Within Boltzmann equation in r²SCAN, the cesium lead germanide Cs2PbGe (I-4c2) (temperature: 300) is found to have a r2SCAN BTE mode-averaged phonon linewidth normalized by frequency at room temperature of 9.60 %.
the strontium titanium tin oxide Sr2Ti3SnO9 (Pm) was studied in r2SCAN, where its crystallographic density D_x equals 5.20 g/cm^3 and its cohesive energy E_c equals 6.21 eV atom⁻¹.
Within r²SCAN+rVV10, the (40-3) face of yttrium carbide YC (C2/m) is found to have a surface energy of 1.23 J/m².
ZnRh2Se4 (Fd-3m) was studied in r²SCAN+rVV10, where its crystallographic density D_x equals 6.91 g/cm^3, its energy above the convex hull of competing phases equals 17 meV/atom and its cohesive energy E_c equals 4.04 eV atom⁻¹.
Al32O47 (P1) (wavelength: 193, thickness: 2000, diameter: 50, bias: 3, gap: HSE06, bands: semilocal) was studied in a photodiode's simulation (drift-diffusion, with HSE06's gap and AMSET on r²SCAN's bands), where its photodiode 3 dB bandwidth equals 9.25 GHz, its photodiode quantum efficiency (QE) at 193 nm equals 100 %, its bandwidth × quantum efficiency equals 9.25 GHz and its saturation current density J_sat equals 748.1 A/cm².
Within r2SCAN, OsZnGaGe (P42nm) is found to have a magnetic moment of 0.00 μB/atom.
the osmium germanide OsGe2 (C2/m) was studied in r2SCAN, where its crystallographic density D_x equals 11.83 g/cm^3, its energy above the convex hull of competing phases equals -11 meV/atom, its cohesive energy E_c equals 5.35 eV atom⁻¹ and its DOS(E_F) equals 0.09 per eV per atom. Experiment gives it a density of 11.9 g/cm³ (monoclinic, X-ray density).
Within r2SCAN, the (103) face of ZnGe3As2 (I-4m2) is found to have a surface energy of 0.87 J/m².